Computed values

r2SCAN+rVV10 gives BaCa2MgCl8 (P2/m) a hole mass 18° off [101] of 2.8 mₑ, a hole mass 20° off [10−1] of 13 mₑ and a hole effective mass along [010] of 18 mₑ. r2SCAN+rVV10 gives Rb2Re3Se6 (C2/c) a n(Rb 4p) per atom summed over filled states of 6.0, a VBM-referenced center of mass of the occupied Rb 4p partial DOS of -11.41 eV, a n(Re 5d) per atom summed over filled states of 5.6, a VBM-referenced center of mass of the occupied Re 5d partial DOS of -3.38 eV, a n(Se 4p) per atom summed over filled states of 4.5 and a VBM-referenced center of mass of the occupied Se 4p partial DOS of -3.09 eV. DFT-r2SCAN gives Cu3NbSe2S2 (Cmm2) an elastic modulus c44 of 20.4 GPa, an elastic modulus c55 of 20.1 GPa and an elastic modulus c66 of 37.6 GPa. r2SCAN+rVV10 shifted to the HSE06 gap predicts that Tl2In3I5 (C2/m) has a static index of refraction (electronic only) of 2.58, a high-frequency dielectric constant of 6.65, a refractive index at 589 nm of 2.96, a zero-frequency electronic birefringence Δn(0) of 0.005, a birefringence value (Δn) at λ = 589 nm of 0.012 and a direct absorption onset at α = 1 μm⁻¹ of 1.92 eV. DFT-r2SCAN gives V4Co5Sb5 (I-4) an electron density-of-states effective mass of 3.3 mₑ, a NC (300 K) of 1.5e+20 per cm³, an energy separation to the next conduction band of 0.11 eV, an effective mass of a hole (m*h) of 2.7 mₑ, a valence-band density-of-states effective mass of 7.1 mₑ and a NV (300 K) of 4.8e+20 per cm³. r2SCAN+U+rVV10 predicts that CsMnRhCl6 (P312) has an average Bader charge of Cs of 0.90 e, an average Bader charge of Mn of 1.45 e, an average Bader charge of Rh of 1.04 e and an average Bader charge of Cl of -0.56 e. DFT-r2SCAN predicts that CaPtAu2 (P4/mmm) has an ε2 at 3 eV excluding the intraband (Drude) term of 11 and an ε2 at 5 eV excluding the intraband (Drude) term of 5.8. DFT-r2SCAN predicts that Ti6CrBi2 (P-62m) has a nearest-neighbour Ti–Cr distance of 2.50 Å and a nearest-neighbour Ti–Bi distance of 2.91 Å. DFT-r2SCAN gives TaRh2Zn (Fm-3m) a density of electronic states at εF of 0.67 per eV per atom. DFT-r2SCAN predicts that Co2Ni4Pt3 (C2/m) has a Co local moment of 2.14 μ_B. DFT-r2SCAN gives BiSnTaO6 (P-31c) an energy spacing of the two uppermost valence bands of 1.14 eV. r2SCAN+rVV10 gives La5Se5S (C2/m) an ε2 at 0.5 eV excluding the intraband (Drude) term of 9.0, an ε2 at 0.75 eV excluding the intraband (Drude) term of 11, an ε2 at 1 eV excluding the intraband (Drude) term of 8.8, an ε2 at 1.25 eV excluding the intraband (Drude) term of 3.2, an ε2 at 1.5 eV excluding the intraband (Drude) term of 1.6 and an ε2 at 2 eV excluding the intraband (Drude) term of 1.3. DFT-r2SCAN gives Fe3CoP4 (Pm) a plasma frequency of 2.12 eV, a Fermi velocity vF (rms) of 3.30 ×10⁵ m/s, an interconnect figure of merit ρλ of 42.3 ×10⁻¹⁶ Ω m², a min. plasma freq. of 1.86 eV, a Drude plasma energy (maximum over directions) of 2.31 eV and a ρ0λ along the best axis of 38.5 ×10⁻¹⁶ Ω m². DFT-r2SCAN gives CaPt3AuB (P6/mmm) a Ca 3d PDOS at EF (states/eV/Ca atom) of 0.12, a Pt 5d PDOS at EF (states/eV/Pt atom) of 0.19, an Au 5d PDOS at EF (states/eV/Au atom) of 0.077 and a B 2p PDOS at EF (states/eV/B atom) of 0.18. DFT-r2SCAN gives K3PaNb2O9 (P-3m1) an E_above_hull of 18 meV atom⁻¹, an E_coh of 6.11 eV atom⁻¹, a density of 5.39 g/cm3 and a formation energy with SOC of -2.965 eV atom⁻¹. DFT-r2SCAN predicts that SrB2O4 (P21/c) has a bulk modulus B0 of 117 GPa. DFT-r2SCAN gives Mg3Au (P6_3/mmc) a small-sphere absorption in water over the 400–700 nm range of 13 μm²/μm³ and a small-sphere absorption in water over the 700–1350 nm range of 4.9 μm²/μm³. DFT-r2SCAN predicts that Sc5O6 (C2/m) has a small-sphere absorption in water over the 400–700 nm range of 63 μm²/μm³ and a small-sphere absorption in water over the 700–1350 nm range of 8.2 μm²/μm³. r2SCAN+U gives Ba2FeSnO6 (Fm-3m) an O NQR frequency ν_NQR (highest line) of 2.33 MHz. DFT-r2SCAN gives Ta4AlC2As (P-6m2) a n(As 4s) per atom summed over filled states of 1.5, a mean energy of the filled arsenic 4s states measured from the Fermi level of -12.40 eV, a n(As 4p) per atom summed over filled states of 3.6 and a mean energy of the filled arsenic 4p states measured from the Fermi level of -4.57 eV. DFT-r2SCAN gives Y2Pd9Pt (P4/mmm) a density of electronic states at εF of 0.70 per eV per atom. r2SCAN+rVV10 gives Ba2MgSb2 (Cmc21) a bulk-to-shear modulus ratio of 1.74, a speed of longitudinal sound waves of 3.49 km/s, a transverse wave speed cT of 1.99 km/s, an average acoustic velocity of 2.21 km/s, a Debye temperature θD of 195 K and an amorphous limit of the lattice thermal conductivity of 0.37 W/m-K. r2SCAN+rVV10 gives RbLiCrTe3 (P2_1/m) a nearest-neighbour Li–Te distance of 2.67 Å, a nearest-neighbour Cr–Te distance of 2.73 Å and a nearest-neighbour Rb–Te distance of 3.61 Å. DFT-r2SCAN gives MnPt5Ge (P4/mmm) a nearest-neighbour Pt–Ge distance of 2.52 Å and a nearest-neighbour Mn–Pt distance of 2.77 Å. r2SCAN+rVV10 predicts that C30H24N4 (P-1) has an elastic modulus c45 of -2.6 GPa, an elastic modulus c46 of -3.0 GPa and an elastic modulus c56 of 2.4 GPa. DFT-r2SCAN predicts that Sr2CuH6 (I4/mmm) has an unscreened free-electron (Drude) plasma energy of 3.62 eV, a minimum unscreened plasma energy over polarizations of 1.89 eV, a lowest plasmon excitation energy of 2.16 eV, a width of the transparent window on the high-energy side of the plasmon of 0.92 eV, a solar-weighted absorptance of an optically thick sample of 55 % and a luminous transmittance of a 10 nm thick film of 92 %. DFT-r2SCAN gives LiSrGaN2 (C2/m) an average Bader charge of Li of 0.86 e, an average Bader charge of Sr of 1.46 e, an average Bader charge of Ga of 1.44 e and an average Bader charge of N of -1.88 e. DFT-r2SCAN gives Y2ZrSe5 (Pnma) an energy spacing of the two uppermost valence bands of 0.12 eV. DFT-r2SCAN gives Mg3Ni2Pd (P4/mmm) a small-sphere absorption in water over the 400–700 nm range of 23 μm²/μm³ and a small-sphere absorption in water over the 700–1350 nm range of 4.9 μm²/μm³. DFT-r2SCAN predicts that thortveitite-type In2Si2O7 has a bulk-to-shear modulus ratio of 2.47, a speed of longitudinal sound waves of 7.24 km/s, a transverse wave speed cT of 3.71 km/s, an average acoustic velocity of 4.16 km/s, a Debye temperature θD of 541 K and an amorphous limit of the lattice thermal conductivity of 1.6 W/m-K. DFT-r2SCAN gives MgCoSi (Pnma) an ε2 at 0.5 eV excluding the intraband (Drude) term of 51, an ε2 at 0.75 eV excluding the intraband (Drude) term of 25, an ε2 at 1 eV excluding the intraband (Drude) term of 30, an ε2 at 1.25 eV excluding the intraband (Drude) term of 35, an ε2 at 1.5 eV excluding the intraband (Drude) term of 26 and an ε2 at 2 eV excluding the intraband (Drude) term of 16. DFT-r2SCAN gives SrDy2CuO5 (Pnma) a hole effective mass along a of 8.3 mₑ, a hole effective mass along [010] of 14 mₑ and a hole effective mass along the c axis of 49 mₑ.